compound  space group  functional  result
Fe2LiB2  I4/mmm  DFT (PBEsol)  density 4.983 g cm⁻³; mean nearest-neighbour (NN) spacing 2.028 Å; a 3.331 Å; unit-cell parameter c 8.424 Å; mean distance d_avg of the 16 nearest atoms from the Li site 2.598 Å
AgKGe2H6  Pm  hybrid DFT (HSE06)  density 2.628 g cm⁻³; mean nearest-neighbour (NN) spacing 1.749 Å; a 5.178 Å; unit-cell parameter b 5.599 Å; unit-cell parameter c 6.954 Å; conventional unit cell angle β 110.8 degrees